PF2 adsorbate on Co(0001) | RPBE//rev-vdW-DF2 (remark: the same calculation in rev-vdW-DF2 missed its lab check) | ΔEf (vs. HF(g), PH3(g), H2(g)): -1.44 eV